| Formula | Case | Theory | Remark | Result |
|---|---|---|---|---|
| amorphous InGaZnO<sub>4</sub> generated with a cooling rate of 3 K/ps | O atom (bonded to 1 In and 3 Zn at 2.03 to 2.33 Å), defect-free, quenched sample 5 | r²SCAN | such values missed their lab check; a learned potential made the glass | oxygen-17 quadrupolar coupling C_Q -2.26 MHz; electric-field-gradient (EFG) asymmetry η 0.84 |
| α-cristobalite SiO2(101) with 4.9 single silanols per nm² | etch step (*NH)2(*O)SiF + HCl(g) → (*NH)2SiClF + *OH (HCl breaking the Si-O back bond; NH in place of two of the site's O neighbours), 1.63 nm² cell | HSE06-D3(BJ)//r²SCAN+rVV10 | - | calculated HOMO–LUMO gap of the thin slab before the step, including surface states 6.77 eV; position of the slab's highest filled level prior to reaction, with the vacuum level set to zero -8.09 eV; slab conduction band minimum (CBM) including surface states, relative to vacuum, before reaction -1.32 eV; calculated thin-slab bandgap (transition state, surface states included) 6.54 eV; calculated thin-slab band gap including surface states with the products adsorbed 6.75 eV |